Task: estimate the WC result for CsFeSe2 [Immm] (spins ferromagnetic).
Answer: calculated band gap 0.00 eV

Task: estimate the PBE result for a free-standing 2D crystal of BiSb5Te9 (uniaxially strained in-plane by -1%, normal to a shortest lattice vector).
Answer: calculated smallest direct gap 0.888 eV

Task: estimate the PBE0 result for tetragonal SnSi9 [I-4m2, #119].
Answer: calculated smallest direct gap 1.497 eV

Task: estimate the revPBE result for a sheet of NbWS2Se2.
Answer: density of states within about 0.2 eV of the Fermi level 0.523 states/eV per atom